According to RPBE//rev-vdW-DF2, the reaction between adsorbed cyclo[C(C(CH2)(CH3))CHCHC(CH3)CHCH] and adsorbed O that yields adsorbed cyclo[C(C(CH2)2)CHCHC(CH3)CHCH] and OH on Ru(10-15) has an activation energy relative to the separately adsorbed reactants of 1.76 eV.

At the RPBE//rev-vdW-DF2 level, HF(a) + O(a) → OH(a) + F(a) on Mo(321) shows an activation energy relative to the separately adsorbed reactants of 0.15 eV.